Simulation summary

TeO$_2$/WSeTe van der Waals heterostructure | r2SCAN+rVV10 with HSE06 band edges | electron barrier from the lower sheet into the upper: 0.198 eV
HfNBr on SnSe2 | r2SCAN+rVV10 with HSE06 band edges | electron barrier from the lower sheet into the upper: 1.03 eV